Q: What does DFT (LDA) give for triclinic ordered ScTa0.5Nb0.5O4 (No. 1)?
A: The mixing enthalpy with respect to Pc ScTaO4 and Pc ScNbO4 is 0.177 meV/atom.